Calculated properties

Cs2 O6 S2 Zn1 (space group R-3m) by HSE06@PBE → calculated E_gap 5.48 eV